formula  space group  functional  width of the hyperbolic region [eV]  mean imaginary dielectric constant ε₂ due to interband transitions at wavelengths of 800 to 2500 nm
monoclinic Y4Mg5Ni2  P2/m, #10  r²SCAN  0.00  41